First-principles data

Crystal, Space group, System, experiment, Functional, Remark, Result
BiScSTe₂, -, 2D slab, -, hybrid DFT (HSE06), -, calculated energy band gap 1.4 eV
YIn2GaN4, I4/mmm, -, -, DFT (r2SCAN), -, atomic volume 12 Å3/atom
NbWC₂, #166, -, -, vdW-DF-C09, -, density of states within about 0.2 eV of the Fermi energy 0.415 states/eV per atom; average vF 7.039 10⁵ m/s
SI, #41, -, -, DFT (LDA), doubtful: it relaxed to a cell whose proportions differ from the given one's by over 8%, CBM effective mass 0.63 mₑ
NbAl₂, #191, -, -, DFT (r2SCAN), -, density of states within about 0.2 eV of the Fermi energy 0.584 states/eV per atom; average vF 4.248 10⁵ m/s
ThAu₂, #191, -, "a = 4.74, c = 3.402 Å (AlB2 type)", DFT (r2SCAN), -, ρ_calc 15.23 g/cm³; average nearest-neighbor distance 2.923 Å; a-axis lattice constant 4.776 Å; cell length c 3.454 Å; average distance from the Au site to its 3 nearest neighbors 2.757 Å
Ba₂CuH₆, #64, -, -, DFT-PBEsol, -, atomic volume 13 Å3/atom
ordered In₀.₂₅Ga₀.₇₅Te, #156, -2% [11̄00] uniaxial strain, -, PBE+D3(BJ), -, average strain perpendicular to the loading direction 0.511 %
InGa2AlAs4, R3m, -, -, LAK, -, "calculated direct gap Eg,dir 0.846 eV"
Cu₃S₂Se, #187, "under uniaxial strain of +2.4% in the [0001] direction, other dimensions fixed", -, DFT (LDA), -, density of states within about 0.4 eV of the Fermi energy 0.306 states/eV per atom; E_strain 5.167 meV per atom; uniaxial stress σ (positive in tension) 3.942 GPa
Mo₃ZrS₈, #187, -, -, r²SCAN+D3(BJ), -, ρ_calc 4.659 g/cm³; average nearest-neighbor distance 2.443 Å; a-axis lattice constant 3.263 Å; cell length c 24.57 Å; average distance from the Zr site to its 6 nearest neighbors 2.503 Å
Ga2AsBi, P-4m2, at 0.5 GPa, -, DFT-PBEsol, -, density of states within about 0.2 eV of the Fermi energy 0.410 states/eV per atom; average vF 10.16 10⁵ m/s
Ba₂AlTaO₆ (barium aluminum tantalate), #123, -, -, DFT (r2SCAN), doubtful, CBM effective mass 0.45 mₑ
Ga₃NPAs, #156, +3.6% isotropic strain within the (112̄0) plane, -, DFT-PBEsol, -, a-axis lattice constant 3.762 Å; cell length c 9.457 Å; ρ_calc 4.871 g/cm³; average nearest-neighbor distance 2.193 Å; minimum first-shell coordination distance d_min of Ga 1.979 Å; longest Ga bond length in the first coordination shell 2.539 Å
VMnNi6, Pmm2, -, -, DFT-PBEsol, -, magnetic moment per atom 0.4 μB per atom
FeNi2Ge, P4/mmm, +2% biaxial strain in the (001) plane, -, DFT-PBE, not the ground state, magnetic moment per atom 0.6 μB per atom
ZnSe (zinc(II) selenide), #180, -, ZnSe (F-43m): density 5.26 g/cm³ (theoretical density), PBE+D3(BJ), -, ρ_calc 5.868 g/cm³; average nearest-neighbor distance 2.487 Å; a-axis lattice constant 3.955 Å; cell length c 9.047 Å; average distance from the Zn site to its 2 nearest neighbors 2.487 Å
WTiO₄, #14, +2% [100] uniaxial strain, -, DFT-PBE, -, atomic volume 11 Å3/atom
W₂Ir₃Cu₃, #115, at p = 15 GPa, -, DFT-PBE, -, density of states within about 0.2 eV of the Fermi energy 0.867 states/eV per atom
zinc-blende GaN, F-43m, -, "band gap 3.3 eV (zincblende, 0 K, direct)", GW (G0W0 from PBEsol), -, "calculated direct gap Eg,dir 2.916 eV"
Ba₄HfZr₃O₁₂, #229, -, -, DFT-PBE, -, E_f -3.3 eV/atom
Ca₂MgPbGe₂, #115, "P4̄m2 chemical order, 33% hetero-pairs", -, r²SCAN+SOC, doubtful: it includes the strain energy of another functional's geometry, relative energy taking the P4̄m2 atomic ordering with 100% unlike-species pairs as zero 84.46 meV per atom
Mo₂CrN₃, #148, -, -, DFT-PBEsol, -, atomic volume 9 Å3/atom
HfSnO₄, #65, -0.8% isotropic strain within the (100) plane, -, DFT-PBE, -, "calculated direct gap Eg,dir 2.237 eV"
HfSe₂ (hafnium diselenide), -, 2D slab, -, DFT-PBEsol, -, average nearest-neighbor distance 2.654 Å; out-of-plane distance between the outermost atoms 3.139 Å; a-axis lattice constant 3.707 Å; average distance from the Se site to its 3 nearest neighbors 2.654 Å
Ge₂SiN₄, #9, -, -, DFT-PBEsol, doubtful, hole effective mass (harmonic mean over directions) 1.287 mₑ
PbCd₂F₆, #139, -, -, PET-MAD-S 1.6 (machine-learned potential), -, E_f -2.5 eV/atom
Sn₄GeS₂Se₈, #156, -, -, rev-vdW-DF2, -, atomic volume 25 Å3/atom
Ni₂AuSn, #123, -, -, DFT-PBEsol, -, calculated energy band gap 0.0 eV
Sc₂SeTe₂, -, "2D slab, uniaxial ΔL/L0 = -1.2% along the in-plane direction orthogonal to a shortest lattice vector", -, DFT-PBE, -, hole effective mass (harmonic mean over directions) 0.185 mₑ; E_strain 1.077 meV per atom; uniaxial stress (tension positive) -0.831 N/m
LiNi₆AsP₃, #187, -, -, DFT-PBE, -, magnetic moment per atom 0.0 μB per atom
LiBi, P4/mmm, -, -, PW91, -, atomic volume 24 Å3/atom